{"formula": "orthorhombic YFeAl4", "sg": "Pmma, no. 51", "xc": "PET-OMat-S (machine-learned potential)", "bulk modulus [GPa]": 93}
{"formula": "YSi2", "case": "(110)-oriented film, about 8 Å thick, with lanthanum in place of the outermost yttrium", "xc": "PBEsol", "work function [eV]": 3.42}
{"formula": "wolframite-type ScTaO4", "sg": "P2/c, no. 13", "case": "As_O (next to 2 Sc and 1 Ta), 1 out of 16", "xc": "PBEsol", "net spin moment of the cell [μB]": 1, "largest spin moment on one atom [μB]": 0.361}
{"formula": "tetragonal CaIn6Ga", "sg": "P4/mmm, no. 123", "case": "neutral Ca_Ga, pure-element reservoirs, 32-atom supercell", "xc": "HSE06", "remark": "doubtful: it includes the strain energy of another functional's geometry", "formation energy [eV]": -1.24}
{"formula": "α-Pt2Si", "case": "Zr_Pt, 1 out of 16", "xc": "HSE12", "density of states within about 0.4 eV of the Fermi level [states/eV per atom]": 0.302}
{"formula": "orthorhombic Fe5AgPt3Ni", "sg": "Pmm2, no. 25", "xc": "r2SCAN", "remark": "doubtful: it includes the strain energy of another functional's geometry", "formation energy [eV/atom]": -0.13}
{"formula": "orthorhombic Ru2PtNiAl4", "sg": "Pmm2, no. 25", "xc": "r2SCAN", "density of states within about 0.4 eV of the Fermi level [states/eV per atom]": 0.264}
{"formula": "Cu3Au-type Pt3Sn", "xc": "r2SCAN", "density of states within about 0.2 eV of the Fermi level [states/eV per atom]": 0.291, "mean Fermi velocity [10⁵ m/s]": 3.206}
{"formula": "rhombohedral CaS2O6", "sg": "R3, no. 146", "case": "two-dimensional crystal, layer count 1", "xc": "LDA", "cleavage energy [J/m2]": 0.14}
{"formula": "trigonal ZrTa2SiC4", "sg": "P3m1, no. 156", "xc": "PBEsol", "formation energy [eV/atom]": 0.00}
{"formula": "rhombohedral CsRb2Ag3As2", "sg": "R-3m, no. 166", "case": "neutral V_As, pure-element reservoirs, 32-atom supercell", "xc": "PET-OMat-S (machine-learned potential)", "formation energy [eV]": 2.02}
{"formula": "Fe2Co3Pt2Ni", "sg": "C2", "xc": "r2SCAN", "density of states within about 0.4 eV of the Fermi level [states/eV per atom]": 0.749, "spin polarisation near the Fermi level [%]": -66.19, "largest spin moment on one atom [μB]": 3.079}